Ba3Ga2Ge4O14 in P321, #150 by DFT-r2SCAN → hydrostatic piezoelectric strain constant 0.0 pC/N, largest shear piezoelectric strain constant 8.4 pC/N, maximum thickness-shear electromechanical coupling coefficient k² 3.2 %
NiHfS2 in P21/m, #11 by DFT-r2SCAN → average volume per atom 16.9 Å³/atom
Ge11Si3 in R3, #146 by r2SCAN+rVV10 → largest principal effective mass of holes 0.25 m₀, VB1–VB2 splitting at the VBM 0.00 eV, minimum CB to CB+1 separation ΔE_min around the CBM 0.33 eV, smallest separation ΔE_min to the next band for near-edge hole states 0.00 eV, N_v*K* (electrons) 11.7
WO3 in P6mm, #183 by DFT-r2SCAN (remark: without LO-TO splitting) → top zone-centre optical mode 985 cm-1
ilmenite MgSnO3 by DFT-r2SCAN → ΔE_f -2.31 eV per atom
ErInTe2 in R-3m, #166 by DFT-r2SCAN → ΔE_f -1.13 eV per atom
PdBe3 in Pm-3n by DFT-r2SCAN → total magnetic moment per atom 0.00 μ_B/atom
Li3In2Sn in P-3m1 by DFT-r2SCAN → ΔE_f -0.34 eV per atom